{"compound": "MgGeP", "space_group": "P-3m1", "method": "r²SCAN", "E_f [eV/atom]": -0.37}
{"compound": "Na4Dy3ErSe8", "space_group": "R-3m", "method": "r²SCAN+rVV10", "E_f [eV/atom]": -1.99}
{"compound": "SnWO4", "space_group": "Cmmm", "method": "r²SCAN", "E_f [eV/atom]": -1.84, "measured": "SnWO4 (phase not stated): formation enthalpy -1163 kJ/mol (298 K)"}
{"compound": "NbMo2Se2S4", "space_group": "R3m", "method": "r²SCAN+rVV10", "E_f [eV/atom]": -0.94}
{"compound": "Mg5RhCu", "space_group": "Cmcm", "method": "r²SCAN", "E_f [eV/atom]": -0.12}
{"compound": "Sc2Pd2Si", "space_group": "C2/c", "method": "r²SCAN", "E_f [eV/atom]": -0.92}
{"compound": "TiW6Cr", "space_group": "P4/mmm", "method": "r²SCAN", "E_f [eV/atom]": 0.01}
{"compound": "TbPtAl", "space_group": "Pnma", "method": "r²SCAN", "E_f [eV/atom]": -1.25}